DFT results

r2SCAN meta-GGA run on La3YAl8 (R3m) finished: ⟨V_Bader⟩(La) = 23.4 Å^3, ⟨V_Bader⟩(Y) = 17.6 Å^3, ⟨V_Bader⟩(Al) = 21.8 Å^3
r²SCAN+rVV10 run on AsSe3TlZn (P21/m) finished: ⟨V_Bader⟩(Tl) = 30.0 Å^3, ⟨V_Bader⟩(Zn) = 13.4 Å^3, ⟨V_Bader⟩(As) = 17.9 Å^3, ⟨V_Bader⟩(Se) = 30.3 Å^3
r²SCAN+rVV10 run on scandium bromide (ScBr4) (C2/m) finished: ⟨V_Bader⟩(Sc) = 10.2 Å^3, ⟨V_Bader⟩(Br) = 37.1 Å^3
r²SCAN+rVV10 run on alpha-Br2Sr finished: ⟨V_Bader⟩(Sr) = 19.3 Å^3, ⟨V_Bader⟩(Br) = 37.4 Å^3
r²SCAN+rVV10 run on cesium rubidium lanthanum chloride (Cs2RbLaCl6) (C2/m) finished: ⟨V_Bader⟩(Cs) = 41.3 Å^3, ⟨V_Bader⟩(Rb) = 27.5 Å^3, ⟨V_Bader⟩(La) = 20.5 Å^3, ⟨V_Bader⟩(Cl) = 38.4 Å^3
r2SCAN meta-GGA run on LaAu2GaAl (I-4m2) finished: ⟨V_Bader⟩(La) = 22.5 Å^3, ⟨V_Bader⟩(Au) = 28.9 Å^3, ⟨V_Bader⟩(Ga) = 15.8 Å^3, ⟨V_Bader⟩(Al) = 9.2 Å^3
r2SCAN meta-GGA run on AgZn8Ga6 (R-3) finished: ⟨V_Bader⟩(Ag) = 19.7 Å^3, ⟨V_Bader⟩(Zn) = 15.9 Å^3, ⟨V_Bader⟩(Ga) = 17.7 Å^3
r2SCAN meta-GGA run on CFe2SiY (Cmcm) finished: ⟨V_Bader⟩(Y) = 13.4 Å^3, ⟨V_Bader⟩(Fe) = 12.3 Å^3, ⟨V_Bader⟩(Si) = 16.5 Å^3, ⟨V_Bader⟩(C) = 13.3 Å^3